Sn5S4Te (#12) by hybrid DFT (HSE06) -> enthalpy of formation -0.32 eV/atom
VSi3C4 (#8) by MACE-MPA-0 (machine-learned potential) (remark: without LO-TO splitting) -> maximum zone-center phonon frequency (no LO-TO splitting) 726 cm⁻¹
PbCdSnSe3 (#156) by hybrid DFT (HSE06) -> atomic volume 26.5 Å³/atom
InP2O4Br (#123) by DFT-LDA -> wavenumber of the lowest-lying optical phonon at the Brillouin zone centre (negative if imaginary) -381.9 cm⁻¹
MgSc2GeO6 (#164), -0.8% equibiaxial strain in (0001) by LDA+SOC -> wavenumber of the lowest-lying optical phonon at the Brillouin zone centre (negative if imaginary) 42.74 cm⁻¹
Mg4InGaP2N8 (Pm) by DD-RSH-CAM -> calculated band gap E_g 4.44 eV
BaSrF4 (#129), superlattice with 2/2 periodicity by PET-MAD-S 1.6 (machine-learned potential) -> mean κ_lat (T = 300 K) 4.861 W/(m K), basal-plane (⊥ c) lattice thermal conductivity at T = 300 K 5.566 W/(m K), lattice contribution to the c-axis thermal conductivity at 300 K 3.451 W/(m K), average κ_L at 300 K (isotopically pure) 4.869 W/(m K)
PtCu3 (Pm-3m), +1.2% biaxial strain in the (001) plane by DFT-LDA (remark: doubtful) -> ⟨v_F⟩ 5.637 10⁵ m/s
TaRh (#11) by PBEsol+DMFT -> largest long-lived d-shell local moment in the paramagnetic state 0.000 μB, max. d-shell μ_inst 1.256 μB, quasi-particle mass in units of the bare band mass 1.037
Ba2YZrO6 (#12), +2.4% equibiaxial strain in (001), other strain components zero by DFT (r2SCAN) -> mean distance to the closest neighbouring atom 2.270 angstrom, shortest Zr nearest-neighbour distance 2.118 angstrom, maximum first-shell bond length around zirconium 2.120 angstrom
AgTlSnCl5F (P1) by optB88-vdW (remark: doubtful) -> hole effective mass (harmonic mean over directions) 5.443 m_e
In2Al3P3As2 (#160) by DFT (PBEsol) (remark: without LO-TO splitting) -> maximum zone-center phonon frequency (no LO-TO splitting) 439 cm⁻¹
Ga2AlBN4 (#111) by DFT (PBEsol) -> atomic volume 9.6 Å³/atom
Sc3BiSeTe5 (Cm), +2% biaxial strain in the (100) plane, other dimensions held by r2SCAN+rVV10 -> elastic strain energy 7.082 meV per atom, average in-plane normal stress (+ tensile, − compressive) 1.793 GPa
Ca2MgNAs (#123) by MS1 -> enthalpy of formation -0.99 eV/atom
Ga2PN (#123), +1.2% equibiaxial strain in (001) by LAK -> atomic volume 13.9 Å³/atom
TaMo5Ir2 (P-4m2) by MS2 (remark: doubtful: it includes the strain energy of another functional's geometry) -> enthalpy of formation -0.16 eV/atom
HgSb2 (I4122) by HSE12s -> calculated band gap E_g 0.00 eV
HgCPN (#11) by r2SCAN+rVV10 -> mass per unit volume 5.341 g cm⁻³, mean distance to the closest neighbouring atom 1.632 angstrom, a 4.077 angstrom, cell parameter along the b axis 7.049 angstrom, unit-cell parameter c 5.898 angstrom, angle between the a and c axes of the conventional cell 109.1 °
Sc6YBiO12 (R-3) by DFT (r2SCAN) (remark: without LO-TO splitting) -> maximum zone-center phonon frequency (no LO-TO splitting) 631 cm⁻¹
Ca6HfSe5S3 (#42) by r2SCAN+D3(BJ) -> low-frequency dielectric constant 11.5
MgPt5 (#65), ε_[100] = +1.5%, uniaxial by EAM (force field) -> wavenumber of the lowest-lying optical phonon at the Brillouin zone centre (negative if imaginary) 80.32 cm⁻¹
rock-salt ZnO (Fm-3m) by HSE06+D3(BJ) -> calculated band gap E_g 2.87 eV; vs expt.: ZnO (wurtzite, P63mc): band gap 3.37 eV
WMoRhPt (#47) by PET-OMAD-S (machine-learned potential) -> enthalpy of formation -0.24 eV/atom